Simulation summary

DFT (r2SCAN) gives the (11-1) surface plane of NaCaMgAlSi4O12 (C2) a surface energy of 1.38 J/m². DFT (r2SCAN) gives the (110) surface plane of Sr3Ni4Zn4 (Immm) (no spin) a surface energy of 0.83 J/m². DFT (r2SCAN) predicts that the (0001) surface plane of MoNiP8 (P-31c) (no spin) has a surface energy of 1.04 J/m². DFT (r2SCAN) predicts that the (111) surface plane of ThNi2 (Cmmm) (no spin) has a surface energy of 1.30 J/m². DFT (r2SCAN) predicts that the (103) surface plane of ScFe2Si2 (I4/mmm) has a surface energy of 1.71 J/m². DFT (r2SCAN) predicts that the (11-21) surface plane of SmCo4Cu (P-6m2) has a surface energy of 1.76 J/m². DFT (r2SCAN) predicts that the (100) surface plane of Fe8Ir (I4/mmm) has a surface energy of 2.46 J/m². DFT (r2SCAN) predicts that the (116) surface plane of Au7CdAl2 (I4/mmm) has a surface energy of 0.90 J/m².